First-principles data

crystal & symmetry & functional & result \\
\hline
rhombohedral C$_{6}$Ca & - & r2SCAN & interband ε2 (0.5 eV) 29; interband ε2 (0.75 eV) 6.8; interband ε2 (1 eV) 3.9; interband ε2 (1.25 eV) 2.8; interband ε2 (1.5 eV) 3.1; interband ε2 (2 eV) 1.8 \\
Ni$_{2}$Y$_{2}$Zr$_{3}$ & C2/m, monoclinic & r2SCAN & interband ε2 (0.5 eV) 68; interband ε2 (0.75 eV) 49; interband ε2 (1 eV) 41; interband ε2 (1.25 eV) 32; interband ε2 (1.5 eV) 26; interband ε2 (2 eV) 20 \\
Sr3Ag4Sn2 & C2/m & r2SCAN & interband ε2 (0.5 eV) 45; interband ε2 (0.75 eV) 33; interband ε2 (1 eV) 22; interband ε2 (1.25 eV) 19; interband ε2 (1.5 eV) 17; interband ε2 (2 eV) 18 \\
AuGeSi & Amm2, orthorhombic & r2SCAN & interband ε2 (3 eV) 15; interband ε2 (5 eV) 9.3 \\
AlC$_{2}$GeHf$_{4}$ & P-6m2, hexagonal & r2SCAN & interband ε2 (3 eV) 13; interband ε2 (5 eV) 8.1 \\
GaIrZr$_{4}$ & I422, tetragonal & r2SCAN & interband ε2 (3 eV) 14; interband ε2 (5 eV) 9.7 \\
AuBaZn$_{2}$ & R3m, rhombohedral & r2SCAN & interband ε2 (0.5 eV) 54; interband ε2 (0.75 eV) 42; interband ε2 (1 eV) 24; interband ε2 (1.25 eV) 15; interband ε2 (1.5 eV) 11; interband ε2 (2 eV) 9.0 \\
ordered ZnIn$_{1.5}$Ga$_{3.5}$ & P2/m, monoclinic & r2SCAN & interband ε2 (0.5 eV) 203; interband ε2 (0.75 eV) 119; interband ε2 (1 eV) 82; interband ε2 (1.25 eV) 54; interband ε2 (1.5 eV) 40; interband ε2 (2 eV) 25 \\